Computed values

pristine (010) facet of Pnma NiSi (smallest lattice constant b), surface Si atom (bonded to 4 Ni and Si, and to Zn of the adsorbate; 0.2 Å above the adsorbate-free surface's top heavy atom; one of 2 alike) beside reacted ZnMe2 (split into CH3Zn (on Ni and Si) and CH3 (on Si)), coverage = 0.89/nm2; r2SCAN+rVV10 (remark: the thin slab distorts; the surface is metastable, as it has a lower form; other products may be lower); shortest bond length Si-Ni: 2.26 Å; longest bond length Si-Ni: 2.53 Å; bond length Si-Si: 2.50 Å; bond length Si-Zn (to the adsorbate): 2.37 Å